First-principles data

calcium thorium phosphate in Pc | DFT-HSE06 | theoretical band gap Eg 6.72 eV
Cs2AuN3 in P4/mbm | DFT-HSE06 | theoretical band gap Eg 3.29 eV
KZnAs in P4/nmm | G0W0 with spin-orbit coupling | theoretical band gap Eg 0.97 eV
K₂CuGaAs₂ in P4₂/m | r2SCAN+rVV10 | theoretical band gap Eg 1.17 eV